Calculated properties

With DFT (PBE), we obtain for InGa2AlAs4 [Pm] a lattice constant a of 7.174 Å, a lattice constant b of 4.145 Å and a lattice constant c of 7.179 Å.